Calculations on MgBe3S2Te2 [R3m] with r2SCAN+rVV10 yield a calculated bandgap of 1.0 eV.